DFT results

We ran optB88-vdW//r2SCAN+rVV10 on the reaction O-[C3H9Si]* + Ru(EtCp)2 → O-Ru(EtCp)* + [C3H9Si]EtCp (Ru(EtCp)2 = bis(ethylcyclopentadienyl)ruthenium) at a full inhibitor layer of (dimethylamino)trimethylsilane (bound by SiMe3(NMe2) + H* → SiC3H9* + C2H7N; 3.4 per nm²) on amorphous TiO2 with 4.1 OH per 100 Å² of surface (surface cell area 1.46 nm²) (remark: not checked against measurements; a higher saddle may lie on the way; one patch of a glass that a learned potential made) and found that its energy of the transition state with respect to the separated reactants is 3.00 eV and its activation energy from the adsorbed state is 3.97 eV.

When the reaction [C5HF6O2]* + HfCp(NMe2)3 → NMe2* + [C5HF6O2]Hf(C5H5)(NMe2)2* (HfCp(NMe2)3 = (cyclopentadienyl)tris(dimethylamido)hafnium) at a full inhibitor layer of hexafluoroacetylacetone (enol) (bound by Hhfac + OH* → C5HO2F6* + H2O; 2.5 per nm²), less one molecule per cell, on amorphous HfO2 with 6.7 OH per 100 Å² of surface (surface cell area 1.19 nm²) is calculated with optB88-vdW//r2SCAN+rVV10 (remark: not checked against measurements; from a constrained structure, not a true saddle; one patch of a glass that a learned potential made; the reference layer relaxed to a lower form), the energy of the transition state with respect to the separated reactants is 0.75 eV and the activation energy from the adsorbed state is 2.07 eV.

We ran r2SCAN+rVV10 on the reaction Ru(tmm)(CO)3 → Ru(tmm)(CO)2* + CO (Ru(tmm)(CO)3 = tricarbonyl(trimethylenemethane)ruthenium) at a full inhibitor layer of 1,3-dimethylimidazol-2-ylidene (bound by IMe + H* → C5H9N2*; 0.7 per nm²) on methylated amorphous SiO2 (a model of SiOCH), with 2.8 Si-CH3 and 1.4 OH per nm² (1.45 nm² cell) (remark: not checked against measurements; an unconfirmed saddle; one patch of a glass that a learned potential made; the slab may have a lower form) and found that its energy of the transition state with respect to the separated reactants is 1.13 eV, its activation energy from the adsorbed state is 1.68 eV and its shift of the transition-state energy by the inhibitor, inhibited less uninhibited surface, each at its best site is -0.07 eV.

We ran r2SCAN+rVV10 on the reaction [C2HN3]H* + RuO4 → [C2HN3]ORuO2(OH)* at a full inhibitor layer of 1,2,4-triazole (bound by triazole → C2H2N3* + ½ H2; 5.6 per nm²) on clean TiN(100) (surface cell area 1.78 nm²) (remark: not checked against measurements) and found that its energy of the transition state with respect to the separated reactants is 0.94 eV, its activation energy from the adsorbed state is 1.47 eV and its ΔE, separated reactants → adsorbed products is -1.98 eV.

When the reaction [CH3S]* + MoO2Cl2 → Cl* + [CH3S]MoO2Cl at a full inhibitor layer of methanethiol (bound by MeSH → CH3S* + ½ H2; 7.8 per nm²) on bare Mo(110) (1.54 nm² cell) is calculated with optB88-vdW//r2SCAN+rVV10 (remark: not checked against measurements; an unconfirmed saddle), the energy of the transition state with respect to the separated reactants is 0.71 eV.

When the reaction [C4H9S]* + AlMe2(OiPr) → Me* + [C4H9S]AlMe(OiPr)* (AlMe2(OiPr) = isopropoxodimethylaluminium) at a full inhibitor layer of butanethiol (bound by BuSH → C4H9S* + ½ H2; 5.7 per nm²), less one molecule per cell, on clean (0001) surface of ruthenium (surface cell area 1.57 nm²) is calculated with r2SCAN+rVV10 (remark: not checked against measurements; the top may be a constrained point on the way into the layer), the energy of the transition state with respect to the separated reactants is -0.47 eV.

We ran rev-vdW-DF2//r2SCAN+rVV10 on the reaction O-[C3H9Si]* + MoCl5 → O-MoCl4* + [C3H9Si]Cl at a full inhibitor layer of (dimethylamino)trimethylsilane (bound by SiMe3(NMe2) + H* → SiC3H9* + C2H7N; 2.7 per nm²), less one molecule per cell, on amorphous Al2O3 with 7.2 OH per 100 Å² of surface (surface cell area 1.11 nm²) (remark: not checked against measurements; one patch of a glass that a learned potential made; the slab has a lower form) and found that its energy of the transition state with respect to the separated reactants is 0.28 eV, its activation energy from the adsorbed state is 1.49 eV, its ΔE, separated reactants → adsorbed products is -1.56 eV and its reaction energy from the separated reactants to the separated products is -1.15 eV.

When the reaction HfCp2Me2 → Hf(C5H5)2Me* + Me* (HfCp2Me2 = bis(cyclopentadienyl)dimethylhafnium) at a full inhibitor layer of acetylacetone (enol) (bound by Hacac → C5H7O2* + ½ H2; 2.7 per nm²) on clean (110) surface of tungsten (surface cell area 1.48 nm²) is calculated with rev-vdW-DF2//r2SCAN+rVV10 (remark: not checked against measurements; from a constrained structure, not a true saddle; the inhibitors move aside, over an unknown barrier), the energy of the transition state with respect to the separated reactants is 2.05 eV, the activation energy from the adsorbed state is 2.61 eV and the shift of the transition-state energy by the inhibitor, inhibited less uninhibited surface, each at its best site is 3.93 eV.

We ran r2SCAN+rVV10 on the reaction O-H* + MoO2Cl2 → O-MoO2Cl* + HCl at a full inhibitor layer of bis(dimethylamino)dimethylsilane (bound by SiMe2(NMe2)2 + H* → SiC4H12N* + C2H7N; 2.3 per nm²), less one molecule per cell, on monoclinic ZrO2(-111), hydroxylated (4.5 bridging OH per nm²) (surface cell area 1.33 nm²) (remark: not checked against measurements; from a constrained structure, not a true saddle; the true top may be higher) and found that its energy of the transition state with respect to the separated reactants is -2.19 eV, its activation energy from the adsorbed state is 0.63 eV and its shift of the transition-state energy by the inhibitor, inhibited less uninhibited surface, each at its best site is -0.02 eV.

We ran ωB97M-V//r2SCAN+rVV10 on the reaction N-H* + Hf(NO3)4 → N-Hf(NO3)3* + HNO3 at a full inhibitor layer of acetic acid (bound by AcOH + NH2* → C2H3O2* + NH3; 4.3 per nm²), less one molecule per cell, on amorphous Si3N4 film surface with NH2 and NH site densities of 4.3 and 4.3 nm⁻², respectively (surface cell area 1.16 nm²) (remark: not checked against measurements; its edge-sharing tetrahedra may be unusually reactive; one patch of a glass that a learned potential made; the slab has a lower form) and found that its energy of the transition state with respect to the separated reactants is -0.18 eV, its activation energy from the adsorbed state is 1.44 eV, its shift of the transition-state energy by the inhibitor, inhibited less uninhibited surface, each at its best site is 0.61 eV, its ΔE, separated reactants → adsorbed products is -1.01 eV and its reaction energy from the separated reactants to the separated products is -0.36 eV.

We ran rev-vdW-DF2//r2SCAN+rVV10 on the reaction Hf(NEtMe)4 → C12H31HfN4* + H* (by C-H scission; Hf(NEtMe)4 = tetrakis(ethylmethylamido)hafnium) at a full inhibitor layer of acetylacetone (enol) (bound by Hacac → C5H7O2* + ½ H2; 2.7 per nm²) on clean (111) surface of copper (surface cell area 1.48 nm²) (remark: not checked against measurements; the inhibitors move aside, over an unknown barrier) and found that its energy of the transition state with respect to the separated reactants is 0.66 eV, its activation energy from the adsorbed state is 1.57 eV and its shift of the transition-state energy by the inhibitor, inhibited less uninhibited surface, each at its best site is 1.42 eV.

We ran rev-vdW-DF2 on r2SCAN+rVV10 geometries on the reaction Si-CH3 + H2 → Si-H + CH4 of one molecule with one Si-CH3 bond in organosilicate glass (SiCOH) with one methyl group to each Si (modelled as Si22C22O33H66) (lowest found in a search over such bonds) (remark: barely checked against measurements; the glass is a bond-switching model; probably about 0.2 eV too low, to judge by coupled cluster on molecules) and found that its transition-state energy relative to the gas-phase molecule and pristine glass is 2.75 eV.

We ran rev-vdW-DF2//r2SCAN+rVV10 on the reaction O-H* + HfCl4 → O-HfCl3* + HCl at a full inhibitor layer of butanethiol (bound by BuSH + OH* → C4H9S* + H2O; 3.1 per nm²) on amorphous Ta2O5 with 4.7 OH per 100 Å² of surface (surface cell area 1.27 nm²) (remark: not checked against measurements; an unconfirmed saddle; one patch of a glass that a learned potential made; the slab has a lower form) and found that its energy of the transition state with respect to the separated reactants is -0.45 eV, its activation energy from the adsorbed state is 0.72 eV and its shift of the transition-state energy by the inhibitor, inhibited less uninhibited surface, each at its best site is 0.69 eV.

When the reaction Hf(NMe2)4 → Hf(NMe2)3* + NMe2* (Hf(NMe2)4 = tetrakis(dimethylamido)hafnium) at a full inhibitor layer of butanal (bound by butanal → C4H7O* + H*; 3.8 per nm²), less one molecule per cell, on bare TiSi2(001) in the C54 phase (surface cell area 1.57 nm²) is calculated with r2SCAN+rVV10 (remark: not checked against measurements; from a constrained structure, not a true saddle; the inhibitors move aside, over an unknown barrier; the slab has a lower form), the energy of the transition state with respect to the separated reactants is 0.95 eV, the activation energy from the adsorbed state is 1.97 eV and the shift of the transition-state energy by the inhibitor, inhibited less uninhibited surface, each at its best site is 3.77 eV.